Calculated properties

When SrPbW₂O₈ (space group I4̄, #82) is calculated with PET-MAD-S 1.6 (machine-learned potential), the lowest optical phonon frequency at Γ (imaginary shown as negative) is 62.03 cm^-1.
When Cd₃PCl₃ (space group Pm, #6) is calculated with PBEsol, the lowest optical phonon frequency at Γ (imaginary shown as negative) is 30.93 cm^-1.
When ZrTa4 (space group Fmmm) is calculated with EAM (force field), the lowest optical phonon frequency at Γ (imaginary shown as negative) is 42.19 cm^-1.
When antiperovskite Ba3SnO (space group Pm-3m) (+1.5% uniaxial strain along [001]) is calculated with PBEsol, the lowest optical phonon frequency at Γ (imaginary shown as negative) is 39.29 cm^-1.
When ordered SrZnGe₀.₅Sn₀.₅ (space group P6̄m2, #187) is calculated with PBEsol, the lowest optical phonon frequency at Γ (imaginary shown as negative) is 53.36 cm^-1.
We ran PBEsol on Pd2Cu3In2 (space group C2/m) and found that its lowest optical phonon frequency at Γ (imaginary shown as negative) is 65.81 cm^-1.
When MgRuGa (space group Amm2, #38) is calculated with PET-MAD-S 1.6 (machine-learned potential), the lowest optical phonon frequency at Γ (imaginary shown as negative) is 75.47 cm^-1.
When TiCo₂Ni (space group I4̄m2, #119) is calculated with SevenNet-l3i5 (machine-learned potential), the lowest optical phonon frequency at Γ (imaginary shown as negative) is 167.4 cm^-1.
When ZrAuSn (space group P6₃mc, #186) is calculated with PET-OMAD-S (machine-learned potential), the lowest optical phonon frequency at Γ (imaginary shown as negative) is 57.08 cm^-1.
When InGa2Sc3N6 (space group Amm2) is calculated with PET-OMat-S (machine-learned potential), the lowest optical phonon frequency at Γ (imaginary shown as negative) is -163.8 cm^-1.
We ran PET-OMat-S (machine-learned potential) on In₅AlAs₄Sb₂ (space group Pmm2, #25) and found that its lowest optical phonon frequency at Γ (imaginary shown as negative) is 36.16 cm^-1.
We ran PET-OMAD-S (machine-learned potential) on Hf3ZrBi2As2 (space group P3m1) and found that its lowest optical phonon frequency at Γ (imaginary shown as negative) is 67.46 cm^-1.
We ran MACE-MPA-0 (machine-learned potential) on RbPuCO₅ (space group P6₃/mmc, #194) and found that its lowest optical phonon frequency at Γ (imaginary shown as negative) is 37.47 cm^-1.
When Ge4SSe2Te (space group P4mm) is calculated with PBEsol, the lowest optical phonon frequency at Γ (imaginary shown as negative) is -104.8 cm^-1.
When YSc2As3 (space group I4/mmm) is calculated with PET-OMAD-S (machine-learned potential), the lowest optical phonon frequency at Γ (imaginary shown as negative) is 82.14 cm^-1.
We ran PET-OMat-S (machine-learned potential) on MgAlAsSe (space group R3m, #160) and found that its lowest optical phonon frequency at Γ (imaginary shown as negative) is 61.33 cm^-1.
We ran vdW-DF-cx on CuAl₃P₂Te₂ (space group P4̄m2, #115) and found that its lowest optical phonon frequency at Γ (imaginary shown as negative) is 46.72 cm^-1.
When hexagonal Li3Sb (space group P63/mmc) (+1.2% biaxial strain in the (0001) plane) is calculated with PBEsol, the lowest optical phonon frequency at Γ (imaginary shown as negative) is 51.70 cm^-1, the mean clamped-ion dielectric constant is 8.340 and the direction-averaged n(0) is 2.888.
When ordered TaSb₀.₅As₀.₂₅P₀.₂₅ (space group P3̄m1, #164) is calculated with PBEsol, the lowest optical phonon frequency at Γ (imaginary shown as negative) is 69.92 cm^-1.
We ran SevenNet-l3i5 (machine-learned potential) on ordered Ba₀.₅Ca₀.₅Cu₂O₃ (space group P2₁/m, #11) and found that its lowest optical phonon frequency at Γ (imaginary shown as negative) is 59.71 cm^-1.
When TiZnCd2 (space group P4/mmm) is calculated with r²SCAN, the lowest optical phonon frequency at Γ (imaginary shown as negative) is 87.42 cm^-1.
We ran PET-MAD-S 1.6 (machine-learned potential) on Cs2PbF2Br4 (space group I4/mmm) and found that its lowest optical phonon frequency at Γ (imaginary shown as negative) is -38.07 cm^-1.
When HfAuZn4 (space group F-43m) is calculated with PET-MAD-S 1.6 (machine-learned potential), the lowest optical phonon frequency at Γ (imaginary shown as negative) is 41.90 cm^-1.
When zinc nitride (space group R3̄c, #167) is calculated with PET-MAD-S 1.6 (machine-learned potential), the lowest optical phonon frequency at Γ (imaginary shown as negative) is 96.72 cm^-1.
We ran PBEsol on Rb₂Sn₂AsBi (space group P3m1, #156) and found that its lowest optical phonon frequency at Γ (imaginary shown as negative) is 28.66 cm^-1.
We ran optB88-vdW on COTe (space group R3m) (-1% uniaxial strain along [11-20]) (remark: doubtful: the differences between the cells may be largely numerical noise or rounding) and found that its lowest optical phonon frequency at Γ (imaginary shown as negative) is 73.29 cm^-1.
We ran PET-MAD-S 1.6 (machine-learned potential) on Hf₂Nb₂C₃ (space group C2/m, #12) and found that its lowest optical phonon frequency at Γ (imaginary shown as negative) is 130.1 cm^-1.
We ran PBEsol on Ca₂NiCd₃Ga₄ (space group P4̄m2, #115) and found that its lowest optical phonon frequency at Γ (imaginary shown as negative) is 42.32 cm^-1.
When Os3Pd4 (space group C2/m) is calculated with PBEsol, the lowest optical phonon frequency at Γ (imaginary shown as negative) is 94.84 cm^-1.
When Sr₃Bi₂O₄Te₂ (space group R3̄m, #166) is calculated with rVV10, the lowest optical phonon frequency at Γ (imaginary shown as negative) is 18.11 cm^-1.
When Zr₈W (space group I4/mmm, #139) is calculated with PBEsol, the lowest optical phonon frequency at Γ (imaginary shown as negative) is -43.09 cm^-1.
We ran MACE-MPA-0 (machine-learned potential) on BaZnS₂O₈ (space group P3̄, #147) and found that its lowest optical phonon frequency at Γ (imaginary shown as negative) is 71.66 cm^-1.